First-principles data

Task: estimate the r²SCAN result for Zr<sub>5</sub>NiPt<sub>2</sub> [P-4m2] (remark: doubtful: the cell and its end members may not have kept one structure).
Answer: energy of mixing from Zr5Pt3 and Zr5Ni3 in the P-4m2 structure -16.32 meV/atom

Q: What does r²SCAN give for Zr5Ni2Pt [P-4m2] (remark: doubtful: the cell and its end members may not have kept one structure)?
A: The energy of mixing from Zr5Pt3 and Zr5Ni3 in the P-4m2 structure is -0.469 meV/atom.